## AlZr3Ge2Si3 (Cmcm), (150) face
r2SCAN results
work function: 3.9 eV

## Zr6Pd16Zn7 (Fm-3m), interstitial C
r2SCAN results
binding energy of one added C atom: 1.42 eV
volume that one added C atom takes up: -1.2 Å³
change of the cell's net moment with one C atom added: 0.00 μB